First-principles data

Co→Al substitution (Co in place of Al) at the Σ3 (112)[1-10] symmetric tilt GB in CsCl-structure RuAl, one solute atom per 0.87 nm² / r²SCAN (remark: not checked against measurements; the host has moments that may be an artifact) / solute segregation energy to the energetically preferred site from a substitutional site in bulk RuAl (negative if bound) -0.18 eV
Ru substituting for Al at the metastable form of the coincidence interface of RuAl(110) with O-terminated α-quartz SiO2(0001), substituting on the most open Al site, one antisite atom per 1.26 nm², matched at 10:6 surface cells, rotated by 0°, SiO2 strained by 1.1% and -1% / r²SCAN (remark: not checked against measurements; an idealized interface, with no sites tried inside the SiO2; the partner has distorted; the clean interface may be only metastable; the host has moments that may be an artifact; the interface was relaxed in a higher electronic state) / solute binding energy relative to a substitutional site in bulk RuAl, negative if bound 0.35 eV
Si_Al substitutional defect at the coincidence-site interface of RuAl(110) and TiN(111) with Ti termination of TiN, substituting on the most open Al site, one solute atom per 1.64 nm², matched at 13:21 surface cells, rotated by 11.3°, TiN strained by 1.7% and -1.2% / r²SCAN (remark: not checked against measurements; an idealized interface, with no sites tried inside the TiN) / solute binding energy relative to a substitutional site in bulk RuAl, negative if bound 0.08 eV